Computed values

detailed balance with unit sticking on r2SCAN+rVV10//rev-vdW-DF2 predicts that Co(CO)₃(NO) on the (0001) surface of cobalt (remark: the same calculation in rev-vdW-DF2 missed its lab check on binding energies; a ligand is bound by another atom than usual; some starts fell apart, so it may be short-lived) has a log10 of the desorption rate constant in s⁻¹ (200 °C) of -10.8, a log10 of the desorption rate constant in s⁻¹ (300 °C) of -5.5 and a log10 of the desorption rate constant in s⁻¹ (400 °C) of -1.8.

r2SCAN+rVV10 predicts that a parallel bilayer of PtSe2 on HfSe2 in AbC BcA stacking (sites lettered from the bottom, anions in capitals, strained to a common lattice) (remark: not checked against measurements) has a valence band maximum relative to the vacuum above (at Γ) of -5.846 eV, a share of the valence band maximum on layer 1 from the bottom of 95 %, a share of the valence band maximum on layer 2 from the bottom of 5 %, a conduction band minimum relative to the vacuum above (at M) of -5.033 eV, a share of the conduction band minimum on layer 1 from the bottom of 99 % and a share of the conduction band minimum on layer 2 from the bottom of 1 %.

optB88-vdW//rev-vdW-DF2 predicts that CH₃Br on the (111) surface of molybdenum (remark: the same calculation in rev-vdW-DF2 missed its lab check) has an adsorption energy (negative if bound) of -0.74 eV and a formation energy (against CH4(g), HBr(g) and H2(g)) of -0.01 eV.

DFT (PBEsol) predicts that the polar Pca2₁ phase of ZrO₂ with 6.25 cat.% Gd and compensating vacancies on 1.56% of O sites (0% biaxially strained (111) film, disorder represented by a single Zr₃₀Gd₂O₆₃ SQS, concerted polarization flip via Pbcm as the oxygens pass between cations from one side of their plane to the other) (remark: the same calculation in r2SCAN+rVV10 missed its lab check; real films switch at far lower fields) has an intrinsic coercive field from the path's steepest slope (forward) of 16.0 MV/cm and an intrinsic coercive field from the path's steepest slope (backward) of 14.8 MV/cm.

DD-PBE0 gives nitrogen substituting for oxygen in amorphous indium gallium zinc oxide (In:Ga:Zn = 1:4:1) (per-site values, averaged) (remark: a learned potential made the glass; not checked against measurements, and a related check on crystals missed) a transition level below conduction band (+1/-1) of 1.55 eV and a transition level above valence band (+1/-1) of 2.56 eV.

r2SCAN meta-GGA predicts that wurtzite AlN alloyed with Gd at 8.33% of the cation sites ((0001) film, in-plane biaxial strain -2%, a single quasi-random Al₄₄Gd₄N₄₈ configuration) (remark: the same calculation in r2SCAN+rVV10 missed its lab check) has an optical permittivity perpendicular to c of 4.48 and an optical permittivity along c of 4.68.

ωB97M-V//ωB97X-D3(BJ) predicts that gaseous Co(SiCl3)(CO)3 (name: tricarbonyl(trichlorosilyl)cobalt) has a Co 3d share of the orbital emptied by vertical ionization of 76 %, a C 2p share of the orbital emptied by vertical ionization of 8 %, a O 2p share of the orbital emptied by vertical ionization of 7 % and a root-mean-square radius of the orbital emptied by vertical ionization of 1.3 Å.

ωB97M-V//ωB97X-D3(BJ) gives the gas-phase dissociation GaH(NMe2)2⁻ → Ga(NMe2)2⁻ + H (remark: not checked against measurements; the ion is at best metastable) a dissociation energy at 0 K of 1.78 eV.

DFT (PBEsol) predicts that GaN (wurtzite), Zn content 4.17% and Hf content 4.17% of cation sites (stress-free, Ga₄₄Zn₂Hf₂N₄₈ SQS supercell, one configuration, monodomain) (remark: not checked against measurements) has a piezoelectric constant e33 of 0.84 C/m², a piezoelectric constant e31 of -0.44 C/m², a piezoelectric constant e15 of -0.29 C/m² and a piezoelectric constant e31,f of a clamped film of -0.67 C/m².

DFT (PBEsol) gives vacancies created by randomly removing Zr atoms in ZrAl₃ in I4/mmm, no. 139 (D0₂₃-type, 12.0 in every 100 lattice sites, corresponding to 48% of the zirconium sites) (remark: a cell changed shape, which a film might not allow) a density of 3.30 g/cm³ and a volume change from the perfect crystal with as many sites (uncertain by 0.5 points or more) of -5.2 %.

ωB97M-V//ωB97X-D3(BJ) predicts that the gas-phase dissociation AlCl3(SMe2)⁺ (in loosely held pieces) → AlCl3⁺ + Me2S (remark: not checked against measurements) has a dissociation energy at 0 K of 3.19 eV.

PBEsol on HSE06 geometries predicts that the vacancy–Al complex (V_{Zn}–Al_{Zn}) in wurtzite ZnO in P6₃mc, no. 186 (charge state +1, S = 1, approximately Cs symmetry) has a net spin on all the Al atoms of 0.00 electrons, a net spin on all the O atoms of 1.72 electrons and a net spin on all the Zn atoms of 0.28 electrons.

r2SCAN+rVV10 gives an AbbA BccB-stacked parallel GaSe bilayer (atomic planes listed from the bottom, A/B/C for anions and a/b/c for cations) (remark: not checked against measurements) an electrostatic potential step (vacuum above minus below) of -17.7 mV, a mean electrostatic potential at the upper layer's atoms minus the lower's of -18.4 mV and an electron transfer from the lower layer to the upper of 0.66 ×10¹² cm⁻².

transition-state theory on optB88-vdW//r2SCAN+rVV10 predicts that the reaction C4H7O* → C3H7* + CO* at a full inhibitor layer of butanal (bound by butanal → C4H7O* + H*; 3.8 per nm²) on clean TiSi₂(001) with the C54 structure (1.57 nm² supercell) (remark: r2SCAN+rVV10 missed its lab check on layers' densities and losses; the products may lie far above their lowest places; the slab has a lower form) has a log10 of the reverse rate constant in s⁻¹ (250 °C) of 11.7.

transition-state theory on r2SCAN+rVV10 gives the reaction O-H* + SiMe2Cl2 → O-SiMe2Cl* + HCl (SiMe2Cl2 = dichlorodimethylsilane) on amorphous SiO₂ with 4.1 OH/nm² (1.45 nm² supercell, gas pressure 10 Pa) (remark: this method missed its lab check on sticking probabilities; one patch of a glass that a learned potential made; the adsorbed and transition states count from slightly different forms of the surface; the reference surface relaxed to a lower form; the slab has a lower form) a log10 of the net rate per site in s⁻¹, ignoring competing reactions (150 °C) of -4.4, a log10 of the net rate per site in s⁻¹, ignoring competing reactions (250 °C) of -3.7, a log10 of the net rate per site in s⁻¹, ignoring competing reactions (350 °C) of -3.3 and a log10 of the net rate per site in s⁻¹, ignoring competing reactions (450 °C) of -2.9.

PBE0-D3(BJ)/SMD//B3LYP-D4 gives the cleavage of the Si-N bond in SiF₃-NHSiH₃ (a Si3N4 model cluster) by aqueous F⁻ (3 additional explicit H₂O, etchant at 1 mol L⁻¹, associative reaction path) (remark: this method missed its lab check) a Gibbs energy of the fourth transition state relative to the separated reactants (Si-N breaks, 25 °C) of -25.6 kJ/mol and a Gibbs energy of the product complex relative to the separated reactants (25 °C) of -46.4 kJ/mol.

r2SCAN+rVV10 predicts that an inhibitor layer of trimethoxy(phenyl)silane (bound by SiPh(OMe)3 → SiC9H13O3* + ½ H2) on pristine Cu(111) (0.7 molecules per nm² in a 1.48 nm² surface cell) (remark: this layer may not form) has a mean length of the C-Cu bonds to the surface of 2.16 Å, a mean length of the O-Cu bonds to the surface of 2.16 Å, a mean Bader charge of a molecule's largest adsorbed fragment of -0.39 e and a change in the cell's dipole moment from the uninhibited surface (positive if its positive end points outward) of 0.99 e Å.

scalar-relativistic r2SCAN gives the oxygen–technetium neutral-atom pair in isolation (lowest state found, E(AB) − E(A) − E(B)) (remark: not checked against measurements) an interaction energy (0.15 Å apart) of 11253.1 eV, an interaction energy (0.2 Å apart) of 6600.6 eV, an interaction energy (0.25 Å apart) of 4135.9 eV, an interaction energy (0.3 Å apart) of 2697.7 eV, an interaction energy (0.35 Å apart) of 1830.5 eV and an interaction energy (0.4 Å apart) of 1289.7 eV.

HISS predicts that Te on Si's site next to a vacancy of Si in diamond cubic Si in Fd-3m (net spin 1 μB at charge +1 and 2 μB at charge 0) (remark: the spin is unsure; such values missed their lab check) has a vertical emission energy if radiative (electron capture at charge +1) of 0.45 eV, a vertical photoionization energy (electron release from charge 0) of 0.87 eV, a vertical emission energy if radiative (hole capture at charge 0) of 0.55 eV and a vertical photoionization energy (hole release from charge +1) of 0.97 eV.

ωB97X-D3(BJ) gives gaseous Ta(SH)5⁻ (doublet, anion of: pentakis(sulfanyl)tantalum) a Hirshfeld charge on the Ta atom of 0.30 e, a least positive Hirshfeld charge on one sulfanyl ligand of -0.29 e, a most positive Hirshfeld charge on one sulfanyl ligand of -0.21 e, a Hirshfeld spin population on the Ta atom of 0.77, a lowest Hirshfeld spin population on one sulfanyl ligand of 0.01 and a highest Hirshfeld spin population on one sulfanyl ligand of 0.06.

rev-vdW-DF2 predicts that TaF₅ on the bare ruthenium (0001) surface (adsorbed as the whole molecule, 0.99 per square nanometre) (remark: the same calculation in r2SCAN+rVV10 missed its lab check; counts from the monomer, though the vapour can be largely dimers) has an adsorption energy (negative if bound) of -0.91 eV.

r2SCAN meta-GGA gives an As atom occupying an O lattice site in monoclinic HfO₂ in P2₁/c, no. 14 (O site with 3 Hf ligands, mean bond length 2.08 Å, net spin moment 0 μB when the charge is +5 and 1 μB when it is +4, metastable geometry at charge +4) (remark: it has rearranged away from the named sites; one charge is never the lowest (negative U); such energies were too low in their lab check) a vertical emission energy if radiative (electron capture at charge +5) of 1.60 eV.

ωB97M-V//ωB97X-D3(BJ) gives gaseous C7H8N (SMILES C[N]c1ccccc1) (remark: not checked against measurements) an adiabatic electron affinity of 1.52 eV.

RPBE//rev-vdW-DF2 predicts that atomic H adsorbed on Al-terminated θ-CuAl2(001) (remark: the same calculation in rev-vdW-DF2 missed its lab check) has a formation energy (against H2(g)) of -0.03 eV.

r2SCAN-D4//ωB97X-D3(BJ) predicts that the unimolecular decomposition of Si(O)HBr(g) to SiHBr(g) and O(g) (remark: not checked against measurements) has a bond dissociation energy at 0 K of 6.17 eV.

harmonic transition-state theory on optB88-vdW//rev-vdW-DF2 predicts that the reaction Ni(CH3N(CH3)CH2CHN(CH3)CH3)* → Ni* + CH3N(CH3)CH2CHN(CH3)CH3* on Ni-terminated δ-Ni2Si(100) (axes b < a < c) (remark: the same calculation in rev-vdW-DF2 missed its lab check on barriers) has a log10 of the forward rate constant in s⁻¹ (200 °C) of 6.0, a log10 of the forward rate constant in s⁻¹ (300 °C) of 7.3, a log10 of the forward rate constant in s⁻¹ (400 °C) of 8.2 and a log10 of the backward rate constant in s⁻¹ (300 °C, per site at unit coverages) of 8.3.

DFT (PBEsol) gives the band of the symmetric Hf-Cl stretch of Cl bonded to Hf (one mode per cell) at the reacting site after the step HfCl4 → HfCl3* + Cl* on pristine Al(111) (cell area 1.1 nm²) (remark: not checked against measurements; the product may have lower forms) an infrared intensity (per cell, field normal to the surface) of 11 km/mol.

RPBE gives Ni migration by the vacancy mechanism in Ta in Im-3m (path: the lowest for long-range travel, on Ta's site, paired with a vacancy of Ta) (remark: the same calculation in PBEsol missed its lab check) a lowest principal value of the saddle's elastic dipole less the ground state's orientation average (positive if it expands the crystal) of 2.1 eV, a middle principal value of the saddle's elastic dipole less the ground state's orientation average (positive if it expands the crystal) of 2.1 eV and a highest principal value of the saddle's elastic dipole less the ground state's orientation average (positive if it expands the crystal) of 4.8 eV.

B3LYP-D4/C-PCM predicts that Ge(SiH₃)₂F-H + HF₂⁻ (aqueous Ge-H cleavage, SiGe cluster model) (extra explicit H2O: 3, etchant: 1 mol/L, pathway: direct, no adduct) (remark: this method missed its lab check; ωB97M-V's barriers for Ge and SiGe are far above those from measured etch rates) has a Gibbs energy rise at 25 °C (between the two points that set ωB97M-V's barrier) of 131.5 kJ/mol.

r2SCAN+rVV10 gives one N2 molecule in BPSG oxide with atomic ratios B/Si = 3/14 and P/Si = 2/14 (simulation cell Si₂₈B₆P₄O₇₅) (at rest in the deepest energy well of a single cell, centered 2.88 Å from the closest atom of the undisturbed matrix, with a closest contact of 2.84 Å between N and O) (remark: the glass is a bond-switching model) a Bader charge of the molecule of -0.01 e, a bond length in the molecule of 1.112 Å, a largest displacement of an atom of the glass of 0.11 Å and a strain energy of the glass of 0.02 eV.

ωB97M-V with measured sublimation enthalpies and rev-vdW-DF2's formation energy of the solid predicts that the reaction Sc(Me-amd)Cp2(g) + 3 Al(CH3)3(g) → Al3Sc(s) + 21/5 CpH(g) + 2 HCN(g) + 47/5 H2(g) (Me-amd: N,N'-dimethylacetamidinate) (remark: this method missed its lab check) has a reaction enthalpy at 298 K of 10.68 eV.

r2SCAN meta-GGA gives the vacancy–Ge complex (V_{O}–Ge_{Al}) in sapphire (Al₂O₃) (lowest-energy structure taken separately for each charge) (remark: not checked against measurements) a transition level above valence band (0/-1) of 5.27 eV, a pressure coefficient of the transition level's height above the valence band (0/-1) of 24 meV/GPa and a pressure coefficient of the transition level's depth below the conduction band (0/-1) of 26 meV/GPa.